We ran HSE06 on r2SCAN geometries on an O atom (neighbours Ga at 1.83 Å (which has 3 O), Zn at 1.91 Å (4 O), Zn at 1.95 Å (4 O); 2.39 Å from the defect) at an O vacancy (charge +1; the missing O was bonded to 1 Ga and 3 Zn; nearest metals Ga at 1.7 Å, Zn at 1.8 Å, Zn at 2.8 Å, Zn at 2.8 Å and Zn at 3.1 Å) in non-crystalline Ga-Zn oxide of metal composition Ga:Zn = 1:5 (remark: a learned potential made the glass; this form is never the stable one in HSE06) and found that its local s spin magnetization inside the PAW sphere is 0.006 electrons and its p spin population ρp inside the atom's PAW sphere is 0.050 electrons.
We ran rev-vdW-DF2//r2SCAN+rVV10 on the reaction [C2H5O]* + HfCl4 → Cl* + [C2H5O]HfCl3 at a full inhibitor layer of ethanol (bound by EtOH → C2H5O* + ½ H2; 6.7 per nm²), less one molecule per cell, on pristine TiN(100) (1.78 nm² cell) (remark: not checked against measurements; in the adsorbed product the ligand only bridges to the surface) and found that its reaction energy with the products still adsorbed, referenced to the separated reactants is -1.04 eV.
When LiTaO3 in R3c (LiNbO3-type structure, in tension along [0001], other stresses relaxed) is calculated with HSE06 on r2SCAN geometries (remark: past the first instability in r2SCAN; on a coarse k-mesh that may miss the band edges), the Eg at the highest stress reached with r2SCAN is 5.43 eV.
We ran PBE0-D3(BJ) on the gas-phase reaction GaMe3(NMe3) → GaMe3 + NMe3 (remark: this method missed its lab check) and found that its reaction enthalpy for bond cleavage at 298 K is 81.0 kJ mol⁻¹ and its ΔS(298 K, 1 bar) for the reaction is 176 J/(mol K).
We ran DFT-PBEsol on the band of the scissor of NH2 bonded to Si (6 modes per cell) at the reacting site before the step N-MoF5* + NH3 → N-MoF4(NH2)* + HF (earlier: MoF6 binds at N-H and loses F as HF; one surface proton had also moved) on β-phase Si₃N₄ (0001) surface with areal densities of 6.0 NH₂/nm² and 6.0 NH/nm² (1.5 nm² cell) (remark: not checked against measurements; rough, from few k-points) and found that its IR intensity per cell summed over both in-plane directions is 50 km/mol.
We ran DFT (LDA) on TiO₂ in the anatase structure with Ti-site substitution of 1 Si per 8 f.u. ((101) film at 0% biaxial strain, space group P-42m, the ideal anatase cell's axes, single domain at 0 K and fixed strain) (remark: the same calculation in r2SCAN+rVV10 missed its lab check) and found that its directionally averaged static relative permittivity εr is 34.2, its through-thickness static relative permittivity is 37.3, its static dielectric constant along a is 39.4, its b-axis static dielectric constant is 39.4 and its static permittivity εc is 23.8.
We ran PBE0-D3(BJ) on the gas-phase reaction InH(NMe2)2 → In(NMe2)2 + H and found that its interatomic distance from indium to the hydrogen atom of the leaving ligand in the reactant is 1.708 Å, its total Wiberg-Mayer bond index to the leaving ligand is 0.92, its relaxed force constant of the bond that breaks is 198 N/m, its total Bader charge of the departing ligand in the reactant complex is -0.33 e and its electronic dissociation energy to unrelaxed fragments is 306 kJ mol⁻¹.
When an O atom (neighbours Zn at 1.93 Å (which has 4 O), Zn at 1.98 Å (3 O), In at 2.18 Å (5 O), In at 2.44 Å (5 O); 2.83 Å from the defect) at an O vacancy holding two H (charge 0; as two H on metals; the missing O was bonded to 2 In and 1 Zn; nearest metals Zn at 1.9 Å, In at 2.0 Å, In at 2.1 Å, In at 3.1 Å and In at 3.4 Å) in amorphous In-Zn oxide (In:Zn = 1:1) is calculated with HSE06 on r2SCAN geometries (remark: such values missed their lab check; a learned potential made the glass; includes a lasting rearrangement of the glass), the nuclear quadrupole coupling constant C_Q of ¹⁷O is 2.13 MHz and the asymmetry ηQ of the quadrupole coupling tensor is 0.79.
When the reaction RuO4 → RuO3* + O* at a full inhibitor layer of ethanethiol (bound by EtSH → C2H5S* + ½ H2; 6.1 per nm²), less one molecule per cell, on bare Cu(111) (1.48 nm² cell, gas at 10 Pa) is calculated with transition-state theory on optB88-vdW//r2SCAN+rVV10 (remark: not checked against measurements; from a constrained structure, not a true saddle; the product can fall back, so it assumes a further step that takes 1 s; with estimated vibrations), the log10 of net reaction events per site per second at 150 °C, disregarding competing reactions is -9.1, the log10 of net reaction events per site per second at 250 °C, disregarding competing reactions is -7.3 and the log10 of net reaction events per site per second at 350 °C, disregarding competing reactions is -6.0.
We ran r2SCAN (VASP) on Cu interstitial at the (111) CTB in Ge in #227 (charge +1) (remark: not checked against measurements) and found that its defect–fault interaction energy at the energetically preferred fault site, negative if attractive is -0.072 eV.
We ran DFT-r2SCAN on a vacancy of O next to a vacancy of O in monoclinic HfO2 in P21/c (in its lowest form at each charge) (remark: the pair may not be bound; not checked against measurements) and found that its lowest principal elastic dipole moment at charge +4 and EF = Ev (positive sign: defect expands the lattice) is -1.5 eV, its intermediate principal double-force moment of the defect (elastic dipole, positive = expansive), charge +4, Fermi level at the top of the valence band is 3.6 eV and its largest eigenvalue of the defect force-dipole tensor at charge +4, with the Fermi level at the valence band edge (positive when the defect expands the lattice) is 21.4 eV.
We ran rev-vdW-DF2 on the reaction MoH2Cp2* + H* → MoHCp2* + H2* on Mo(110) (remark: this method missed its lab check; only an estimate, as no saddle converged) and found that its activation barrier from reactants adsorbed at infinite separation is 1.66 eV.
When Ruddlesden-Popper Sr2TiO4 with 2 Hf for Ti in 4 formula units (lowest arrangement found, stress-free, space group P21/c, the ideal Ruddlesden-Popper cell's axes a ≤ b) is calculated with DFT-PBEsol (remark: not checked against measurements), the a-axis lattice constant is 3.989 Å, the b-axis length is 3.989 Å, the unit-cell edge length c is 12.499 Å, the formula-unit volume is 99.47 Å3 and the average inter-octahedral bond angle at the shared anions is 173.9 deg.
We ran optB88-vdW//rev-vdW-DF2 on Hacac adsorbed on Pt(111) (Hacac: acetylacetone (enol)) (remark: the same calculation in rev-vdW-DF2 missed its lab check on binding energies) and found that its ΔG of adsorption at 200 °C and a pressure of 10 Pa, harmonic adsorbate model is 0.27 eV, its ΔG of adsorption at 300 °C and a pressure of 10 Pa, harmonic adsorbate model is 0.57 eV and its ΔG of adsorption at 400 °C and a pressure of 10 Pa, harmonic adsorbate model is 0.88 eV.
We ran PBE0-D3(BJ)//ωB97X-D3(BJ) on the gas-phase dissociative electron attachment e⁻ + IrCp(CO)(NMe3) → IrCp(CO)⁻ + NMe3 (remark: not checked against measurements) and found that its reaction threshold energy from thermochemistry at 0 K is 0.11 eV.
When the gas-phase DEA reaction HOI + e⁻ → OH + I⁻ is calculated with PBE0-D3(BJ)//ωB97X-D3(BJ) (remark: not checked against measurements), the reaction threshold energy from thermochemistry at 0 K is -1.02 eV.
When the reaction OH* + triazole → C2H2N3* + H2O (triazole = 1,2,4-triazole) on OH-terminated amorphous Al₂O₃ (7.2 OH nm⁻²) (1.11 nm² cell) is calculated with ωB97M-V//r2SCAN+rVV10 (remark: r2SCAN+rVV10 missed its lab check on barriers; a lower path may exist; one patch of a glass that a learned potential made; other bonds change too; the slab has a lower form), the apparent activation energy relative to the separated reactants is -0.57 eV.
When the reaction SiH3OC(CF3)(CHC(CF3)(O))* → SiH2OC(CF3)(CHC(CF3)(O))* + H* on Ir(211) is calculated with r2SCAN+rVV10//rev-vdW-DF2 (remark: the same calculation in rev-vdW-DF2 missed its lab check; it probably has a faster way to split; the saddle is mainly another motion than the bond's breaking), the ETS − EIS, with the adsorbed reactant as initial state is 0.04 eV and the TS energy vs. gas-phase reactant is -3.24 eV.
We ran r2SCAN+rVV10 on In-doped wurtzite AlN with In on 25% of cation sites (stress-free, one quasi-random Al36In12N48 cell, single domain) (remark: not checked against measurements) and found that its piezoelectric constant e33 is 1.36 C m⁻², its piezoelectric constant e31 is -0.60 C m⁻², its piezoelectric constant e15 is -0.37 C m⁻² and its e31,f is -1.02 C m⁻².
When a surface Si atom (bonded to 3 Si, and to Si of the adsorbate; 0.3 Å below the adsorbate-free surface's top heavy atom) beside reacted SiMe2Cl2 (split into C2H6ClSi (on Si) and Cl (on Si)) on p(2×2) asymmetric-dimer reconstruction of clean Si(100) (coverage 0.85 per nm²) is calculated with r2SCAN ΔSCF on r2SCAN+rVV10 geometries (remark: its lab check passed, but had no case like this; other products may be lower), the Si 2p3/2 binding energy (referenced to the vacuum level of the adsorbate-free surface, calibrated to one measured line) is 104.30 eV, the Si 2p3/2 relative binding energy (substrate line set to zero) is 0.06 eV, the initial-state contribution to the Si 2p3/2 core-level shift relative to the substrate peak is -0.05 eV and the screening component of the substrate-referenced silicon 2p3/2 binding-energy shift is 0.11 eV.
When an isolated pair of neutral Ag and In atoms (lowest electronic state found, spin-unrestricted) is calculated with scalar-relativistic r2SCAN (remark: spin-contaminated, so the true ground state's may differ), the N↑ − N↓ at 0.6 Å separation is 0.00.
When gaseous As(SH)3 is calculated with PBE0-D3(BJ), the molecular dipole moment is 2.21 D, the orbital energy of the HOMO is -6.99 eV, the computed HOMO–LUMO gap is 5.80 eV, the vibrational zero-point energy is 75.1 kJ mol⁻¹, the standard molar entropy at 298 K is 367 J/(mol K) and the harmonic vibrational frequency of the most intense IR band is 378 1/cm.
When the gas-phase ligand exchange Ir(acac)(CO)2 + SiH2Cl2 → IrH(CO)2 + SiHCl2OC(CH3)(CHC(CH3)(O)) (acac: acetylacetonate) is calculated with ωB97M-V//ωB97X-D3(BJ) (remark: not checked against measurements), the H(products) − H(reactants) at 298 K is 107.5 kJ mol⁻¹, the molar Gibbs energy change on reaction at 100 °C and a pressure of 1 bar is 97.5 kJ mol⁻¹, the molar Gibbs energy change on reaction at 200 °C and a pressure of 1 bar is 94.5 kJ mol⁻¹, the molar Gibbs energy change on reaction at 300 °C and a pressure of 1 bar is 91.3 kJ mol⁻¹ and the molar Gibbs energy change on reaction at 400 °C and a pressure of 1 bar is 88.1 kJ mol⁻¹.
When the gas-phase dissociative electron attachment e⁻ + GeCl3(NHtBu) → GeCl3 + NHtBu⁻ is calculated with B2GP-PLYP-D3(BJ)//ωB97X-D3(BJ) (remark: not checked against measurements), the reaction threshold energy from thermochemistry at 0 K is 2.73 eV.
We ran r2SCAN+rVV10 on the reaction La* + F* + CH4(g) → La(CH3)* + HF(g) at a top La atom (originally bonded to 9 F) on LaF₃(0001) (1.33 nm² cell) (remark: not checked against measurements) and found that its ligand-uptake reaction energy is 3.04 eV.
When CH₃N(C)CH₂CN(CH₂)CH₃ on the (111) surface of nickel is calculated with RPBE//rev-vdW-DF2 (remark: the same calculation in rev-vdW-DF2 missed its lab check), the formation energy relative to CH₄(g), NH₃(g) and H₂(g) is 9.51 eV.
When migration of the F atom deeper into C54-type TiSi₂ at its Si-terminated (111) surface (axes a < b < c, the most weakly bound atom of an adsorbed layer of 10.3 F atoms/nm² (7 per cell), with the others left on the surface, from its most stable site up to 2.15 Å deep to that 2.15 to 4.3 Å deep) is calculated with r2SCAN+rVV10 + harmonic transition-state theory on rescaled rev-vdW-DF2 geometries and vibrations (remark: not checked against measurements; the clean surface is partly reconstructed; the layer reconstructs the surface, and other reconstructions may be lower; the saddle leads to a state with a displaced host atom), the log10 of the rate coefficient in 1/s at 200 °C is 8.7, the log10 of the rate coefficient in 1/s at 300 °C is 9.4 and the log10 of the rate coefficient in 1/s at 400 °C is 9.9.
We ran DFT-HSE06 on the Y_Hf defect in ordered Hf₀.₅Zr₀.₅O₂ in #65 (remark: a lower state may be missing; a charge may not be stable; not checked against measurements) and found that its zero-phonon energy for electron capture at a centre of charge 0 is 4.98 eV, its E_rel (e⁻ capture at q = 0) is 1.42 eV, its ⟨ħω⟩ (e⁻ capture, initial q = 0) is 49 meV, its lower limit on the Huang–Rhys factor for electron capture by a center of charge 0 is 28.7, its classical CC-diagram barrier to nonradiative electron trapping by a defect of charge 0 is 2.23 eV and its emission peak energy for radiative electron capture in charge state 0 is 3.56 eV.
We ran PBEsol (partly with r2SCAN force constants) + T-matrix and Boltzmann transport on the In_Be defect in alpha-BeO (charge +1, no free-carrier scattering, 1e20 defects/cm³, averaged over directions) (remark: the same calculation in r2SCAN missed its lab check on dopants that give free carriers; from a small supercell, whose images affect the defect strongly) and found that its lattice thermal conductivity at 300 K with defect scattering from the mass difference only is 185 W/mK.
We ran CCSD(T)//ωB97X-D3(BJ) on the gas-phase dissociative ionization e⁻ + Sb(OMe) → Sb + OCH3⁺ (rearranged) + 2 e⁻ (remark: not checked against measurements) and found that its reaction threshold energy from thermochemistry at 0 K is 9.59 eV.
We ran PBEsol ΔSCF on r2SCAN+rVV10 geometries on a P atom (bonded to 3 C) of gaseous trimethylphosphine (PMe3) (isolated molecule) and found that its P 2p3/2 ionization potential (IP, relative to vacuum, aligned to one experimental line) is 135.91 eV and its shift in P 2p3/2 core ionisation energy relative to phosphorus attached to 3 H in PH₃ gas is -1.13 eV.
We ran DFT-r2SCAN on an In atom (bonded to 6 O at 2.05 to 2.39 Å) in non-crystalline In-Zn oxide of metal composition In:Zn = 2:1 (defect-free, quenched sample 1) (remark: such values missed their lab check, which had only other elements; a learned potential made the glass) and found that its ¹¹⁵In NMR quadrupolar coupling parameter C_Q is -290 MHz and its asymmetry ηQ of the quadrupole coupling tensor is 0.18.